Crystal	Space group	System	Method	Remark	Result
Nb4W5	I4/mmm	(100) surface, 4.8 Å film	PBEsol	-	vacuum work function 4.02 eV
KS	P-62m	-	LDA	-	calculated largest spacing between adjacent energy levels near the Fermi level 1.201 eV; calculated occupied-unoccupied gap 1.201 eV
CoTeO3	Pnma	(001) surface, 10.5 Å film	r2SCAN+rVV10	not the ground state	IP 5.19 eV
TiPt2Cu	P4/mmm	(110) surface, 11.4 Å film	r2SCAN+SOC	-	density of electronic states g(E) within roughly 0.2 eV on either side of the Fermi level 0.359 states/eV per atom
ScAuSnS2Se(010)	Cmcm	14.0 Å thick film	r2SCAN	-	electron affinity (EA) 3.88 eV
Y2Hf2Ir3(10-11)	R-3m	11.7 Å thick film	LDA	-	vacuum work function 2.90 eV
Ca2RhPt3Sn4	P-4m2	v_Sn× (site 1 of 3), cell size N_atoms = 30	HSEsol	-	density of electronic states g(E) within roughly 0.4 eV on either side of the Fermi level 0.424 states/eV per atom
Mg6Ag5Sn	C2/m	-	r2SCAN	-	density of electronic states g(E) within roughly 0.4 eV on either side of the Fermi level 0.267 states/eV per atom